First-principles data

Task: estimate the GGA-PBEsol result for a Br dopant on a Se site (4-fold site) in orthorhombic copper(II) selenide (site fraction 1/18).
Answer: ΔE<sub>sub</sub> 0.09 eV

Q: What does GGA-PBEsol give for a substitutional Be dopant in carbon (space group Fd-3m) (site fraction 1/54) (remark: doubtful)?
A: The ΔE<sub>sub</sub> is 4.94 eV.

Q: What does OFR2 give for a Pb dopant on a Zr site (next to 6 N) in Zr<sub>3</sub>HfCN<sub>3</sub> (space group P4mm) (site fraction 1/12) (remark: doubtful: it includes the strain energy of another functional's geometry)?
A: The ΔE<sub>sub</sub> is 6.65 eV.

Task: estimate the GGA-PBEsol result for an Au dopant on a Mg site in MgCa<sub>3</sub>O<sub>4</sub> (space group Pmmm) (site fraction 1/4).
Answer: ΔE<sub>sub</sub> 5.42 eV

Q: What does PET-OMat-S (machine-learned potential) give for an Ir dopant on a Cr site in L12-ordered Pt<sub>3</sub>Cr (site fraction 1/8)?
A: The ΔE<sub>sub</sub> is 1.68 eV.

Task: estimate the vdW-DF-cx result for a S dopant on a N site (next to 3 V and 3 W) in WV<sub>2</sub>CrN<sub>4</sub> (space group P-6m2) (site fraction 1/16) (remark: doubtful: it includes the strain energy of another functional's geometry).
Answer: ΔE<sub>sub</sub> 3.39 eV

Q: What does LDA give for Ga substituting for Zn in Zn2Sn2PSb3 (space group C2) (1 in 8) (remark: doubtful: it includes the strain energy of another functional's geometry)?
A: The ΔE<sub>sub</sub> is 0.26 eV.

Q: What does LDA give for a Bi dopant on a Sn site in ordered Sn<sub>0.2</sub>Ge<sub>0.2</sub>Si<sub>0.6</sub> (space group R-3m) (site fraction 1/6) (remark: doubtful: it includes the strain energy of another functional's geometry)?
A: The ΔE<sub>sub</sub> is 1.10 eV.

Task: estimate the LDA result for a Co dopant on a Sb site (site 3 of 3) in hexagonal Sb<sub>2</sub>Te (space group P-3m1) (site fraction 1/24).
Answer: ΔE<sub>sub</sub> 1.73 eV

Task: estimate the LDA result for a Br dopant on a Te site in Hf<sub>3</sub>S<sub>3</sub>Se<sub>2</sub>Te (space group P3m1) (site fraction 1/4) (remark: doubtful: it includes the strain energy of another functional's geometry).
Answer: ΔE<sub>sub</sub> -1.36 eV

Q: What does SevenNet-l3i5 (machine-learned potential) give for a Pb dopant on a Sn site in SnSr<sub>4</sub>O<sub>6</sub> (space group R-3c) (site fraction 1/4)?
A: The ΔE<sub>sub</sub> is 2.50 eV.

Q: What does MS-PBEl give for a Se dopant on a Cl site (next to 5 Ag and 1 Na) in Ag<sub>2</sub>NaCl<sub>3</sub> (space group I4/mmm) (site fraction 1/15)?
A: The ΔE<sub>sub</sub> is 1.23 eV.

Q: What does r²SCAN give for In substituting for Ta in C15 TaV2 (space group Fd-3m) (1 in 8)?
A: The ΔE<sub>sub</sub> is 0.85 eV.

Q: What does GGA-PBEsol give for a P dopant on a Ge site in ordered Mg<sub>2</sub>Si<sub>0.25</sub>Ge<sub>0.75</sub> (space group Pm-3m) (site fraction 1/6)?
A: The ΔE<sub>sub</sub> is -0.45 eV.

Q: What does HSE give for an Au dopant on a Zn site in ZnNb<sub>4</sub>C<sub>2</sub>P (space group P-6m2) (site fraction 1/4)?
A: The ΔE<sub>sub</sub> is -0.11 eV.

Task: estimate the GGA-PBEsol result for a Hf dopant on a Pd site in CsCl-type AlPd (site fraction 1/16) (remark: doubtful).
Answer: ΔE<sub>sub</sub> 2.32 eV

Task: estimate the LDA result for a Cd dopant on a Zn site in Zn<sub>2</sub>AgY<sub>5</sub> (space group Fmmm) (site fraction 1/8) (remark: doubtful: it includes the strain energy of another functional's geometry).
Answer: ΔE<sub>sub</sub> 0.17 eV

Task: estimate the r²SCAN result for a S dopant on an As site (next to 3 As and 1 Fe) in FeAs<sub>4</sub> (space group C2/m) (site fraction 1/24) (remark: doubtful: the reference from which the result counts may be unsound).
Answer: ΔE<sub>sub</sub> 0.70 eV

Q: What does LAK give for a Na dopant on an Ir site in rutile iridium oxide (site fraction 1/8) (remark: doubtful: it includes the strain energy of another functional's geometry)?
A: The ΔE<sub>sub</sub> is 0.26 eV.

Q: What does HSE give for Co substituting for Pt in SrMgHfPt2 (space group I-4m2) (1 in 10)?
A: The ΔE<sub>sub</sub> is 3.23 eV.

Q: What does N12 give for P substituting for Sb (3-fold site) in BaSb3 (space group C2/m) (1 in 24) (remark: doubtful: it includes the strain energy of another functional's geometry)?
A: The ΔE<sub>sub</sub> is 0.29 eV.

Q: What does r2SCAN+SOC give for a Zn dopant on an In site in InPd<sub>7</sub> (space group Fm-3m) (site fraction 1/4)?
A: The ΔE<sub>sub</sub> is 0.60 eV.

Task: estimate the r2SCAN+SOC result for N substituting for As (site 2 of 2) in In4PAs2Sb (space group I-4) (1 in 8) (remark: doubtful: it includes the strain energy of another functional's geometry).
Answer: ΔE<sub>sub</sub> 1.95 eV

Task: estimate the PET-MAD-S 1.6 (machine-learned potential) result for F substituting for C (next to 2 Hf, 1 Mo and 3 Zr) in HfZr2MoC4 (space group P-1) (1 in 16).
Answer: ΔE<sub>sub</sub> -3.49 eV

Task: estimate the GGA-PBEsol result for an In dopant on a Mg site in GaPd<sub>2</sub>Mg (space group Fm-3m) (site fraction 1/8).
Answer: ΔE<sub>sub</sub> 0.78 eV

Q: What does HSE give for a Lu dopant on a Sc site in Ir<sub>2</sub>TiScLa (space group I-4m2) (site fraction 1/5)?
A: The ΔE<sub>sub</sub> is 0.54 eV.

Task: estimate the r²SCAN result for Cd substituting for Zn (site 1 of 3) in Sr2Ag3Zn4Sn (space group C222) (1 in 12).
Answer: ΔE<sub>sub</sub> -0.03 eV

Q: What does r²SCAN give for an In dopant on a Ge site (site 6 of 9) in ordered Ge<sub>0.5625</sub>Si<sub>0.4375</sub> (space group P3m1) (site fraction 1/27)?
A: The ΔE<sub>sub</sub> is 0.92 eV.

Task: estimate the r2SCAN+rVV10 result for F substituting for O (site 1 of 4) in CuZnP2O7 (space group C2) (1 in 28) (remark: doubtful: it includes the strain energy of another functional's geometry).
Answer: ΔE<sub>sub</sub> 0.79 eV

Q: What does HSE give for W substituting for Ti in ScTiNi4Al2 (space group P4/mmm) (1 in 4)?
A: The ΔE<sub>sub</sub> is 1.73 eV.

Task: estimate the r2SCAN+SOC result for a W dopant on a Ta site in ZnNiRhTa (space group I-4m2) (site fraction 1/8) (remark: doubtful: it includes the strain energy of another functional's geometry).
Answer: ΔE<sub>sub</sub> 1.53 eV

Task: estimate the PET-OMAD-S (machine-learned potential) result for Ti substituting for Zr (site 1 of 2) in Hf3Zr4TaN8 (space group R-3m) (1 in 8).
Answer: ΔE<sub>sub</sub> 0.38 eV